Calculated properties

r2SCAN meta-GGA gives Ga₂GeHfLu₂Mg₂O₁₂ (110) in Ibca, No. 73 (remark: perhaps lowered by a distortion) a γ_surf of 1.47 J/m^2.
r²SCAN+U with the RPA's correction gives a neutral O vacancy in Mg3NiO4 in Pm-3m a RPA-corrected E_f(V_O) of 5.75 eV.
HSE06 hybrid DFT predicts that CsK₃SSe in R3̄m, No. 166 has a calculated direct band gap of 3.04 eV, a calculated E_g^SOC of 2.82 eV, a ρ of 2.56 g/cm^3 and a decomposition energy ΔE_d (compound minus competing phases) of 21 meV per atom.
r2SCAN meta-GGA predicts that CsLi₂O₃Sc in Ama2, No. 40 has a shear modulus G of 26 GPa and an E-modulus of 67 GPa.
r2SCAN meta-GGA gives HgLaP₂Sn₂ in P3̄m1, No. 164 a shear modulus G of 11 GPa and an E-modulus of 31 GPa.
r2SCAN meta-GGA gives CaGa₄Nb₂ (110) in I4/mmm, No. 139 a γ_surf of 1.39 J/m^2.
r2SCAN meta-GGA gives N₄O₃Sc₇ (0001) in R3̄m, No. 166 a γ_surf of 1.92 J/m^2.
HSE06 hybrid DFT predicts that In₂NSr₄ in I4₁/amd, No. 141 has a calculated band gap of 0.00 eV.
a calculation of effective masses (r²SCAN on HSE06's structure, without spin-orbit coupling) predicts that LiBe2BS4 in Pmn21 has an electron effective mass for density of states calculations of 1.02 mₑ, a hole density-of-states effective mass of 0.88 mₑ, a ⟨m_h*⟩ of 0.72 mₑ, a minimum energy separation to the next conduction band for states near the CBM of 1.06 eV, an electron effective mass in the lightest direction of 0.43 mₑ and a largest principal value of the conduction-band effective mass tensor of 3.78 mₑ.
SCAN predicts that pyrochlore O₇Rh₂Tl₂ has a ρ of 9.26 g/cm^3 and a DOS at E_F of 0.25 per eV per atom.
r2SCAN meta-GGA predicts that Al₅Ru₈Ta₃ in Pm3̄m, No. 221 has a ρ of 10.86 g/cm^3, a decomposition energy ΔE_d (compound minus competing phases) of -8 meV per atom, an atomisation energy per atom of 6.58 eV/atom and a DOS at E_F of 0.22 per eV per atom.
r2SCAN meta-GGA predicts that LaO₆SbSrZn in P1̄, No. 2 has a mean atomic volume of 12.8 Å3/atom.
r2SCAN meta-GGA predicts that the (100) surface of CuSbSe in Pnma (slab: large) has a r²SCAN adsorption energy of H of 0.41 eV, a r²SCAN adsorption energy of Cl of -0.29 eV and a r2SCAN adsorption energy of H relative to that of Cl of 0.70 eV.
r²SCAN+rVV10 predicts that RbKCuTaSe4 in F222 has a mean atomic volume of 29.4 Å3/atom.
r2SCAN meta-GGA gives Mn₆NaO₁₈Sr₅ in P6₃, No. 173 a highest magnetic moment on any atom of 2.30 Bohr magnetons, a magnetisation μ_0M of 0.00 T, a magnitude of the spin polarisation of the Fermi-level density of states of 0.00 % and an energy of the lowest non-ferromagnetic order relative to the ferromagnetic state of -84 meV per magnetic atom.
r2SCAN meta-GGA predicts that Pd3PtSb4 in P2/m has a mean atomic volume of 20.7 Å3/atom.